DFT results

Formula  Symmetry  Functional  Remark  H₂S dissociation barrier starting from the gas-phase molecule, with energies and relaxed structures from a machine-learned interatomic potential [eV]  Dissociation barrier of adsorbed H₂S (MLIP, on MLIP-relaxed structures) [eV]  Transition-state energy for H₂S dissociation (MLIP energies and geometries) [eV]
Pd₅TaTe₂(001)  I4/mmm  PET-MAD, on structures that it relaxed and DFT didn't  on (001), next to Te  1.61  1.73  1.61